1. BaBiBO4 in C2/m, (001) surface, 12.8 Å film: r²SCAN calculated minimum direct energy gap 4.104 eV
2. orthorhombic BiAlO3 in Pcca, no. 54, (001) surface, 14.7 Å film: SOGGA calculated minimum direct energy gap 2.140 eV